[r2SCAN on r2SCAN+rVV10 geometries] a-SiO2 (4.1 OH/nm²), C atom (in C8H20HfN2; bonded to 3 H and C; one of 4 alike) of the adsorbed product of the step O-H* + O-Hf(NEt2)3* → (O)2Hf(NEt2)2* + HNEt2 (earlier: Hf(NEt2)4 binds at O-H and loses NEt2 as HNEt2), θ = 0.69 nm⁻² (remark: one small patch, and a learned potential made the glass; the surface is metastable, as it has a lower form; the product may have lower forms): ground-state QTAIM charge of C = 0.00 e, Bader charge on C in the core-hole state, including the charge of the hole = -1.10 e, Bader electron gain ΔN of the adsorbate in response to core ionization (overestimates the transferred charge) = 0.05, range of initial-state C 1s core-level shifts among like atoms (max − min) = 0.31 eV
[r2SCAN on r2SCAN+rVV10 geometries] Ru(0001), with a quarter layer of O in hcp hollows (2×2), C atom (bonded to 2 H and C, and to Ru of the surface; one of 2 alike) of intact adsorbed C2H4, coverage 0.99 per nm²: ground-state QTAIM charge of C = -0.18 e, Bader charge on C in the core-hole state, including the charge of the hole = -1.23 e, Bader electron gain ΔN of the adsorbate in response to core ionization (overestimates the transferred charge) = 0.73
[r2SCAN on r2SCAN+rVV10 geometries] hydroxylated (-111) surface of monoclinic HfO2 with 2.3 terminal and 2.3 bridging OH groups per nm², C atom (bonded to 2 F and C, and to O of the surface) of intact adsorbed hexafluorobutadiene, θ = 0.76 nm⁻² (remark: a bond of the surface opens): ground-state QTAIM charge of C = 1.75 e, Bader charge on C in the core-hole state, including the charge of the hole = 0.72 e, Bader electron gain ΔN of the adsorbate in response to core ionization (overestimates the transferred charge) = 0.77
[r2SCAN on r2SCAN+rVV10 geometries] Mo(110)-(2×1) with 0.5 ML of O in threefold hollow sites, C atom (bonded to O and W; one of 5 alike) of intact adsorbed W(CO)6, θ = 0.89 nm⁻² (remark: at best metastable, as a reacted form is lower): ground-state QTAIM charge of C = 0.86 e, range of initial-state C 1s core-level shifts among like atoms (max − min) = 0.41 eV
[r2SCAN on r2SCAN+rVV10 geometries] bare Si(100), with buckled dimers (p(2×2)), C atom (in C6H7; bonded to 3 C, and to Si of the surface) of reacted Pt(MeCp)Me3 (split into C8H13Pt (on Si) and CH3 (on Si)), coverage 0.85 per nm² (remark: other products may be lower): ground-state QTAIM charge of C = -0.48 e, Bader charge on C in the core-hole state, including the charge of the hole = -1.35 e, Bader electron gain ΔN of the adsorbate in response to core ionization (overestimates the transferred charge) = 0.31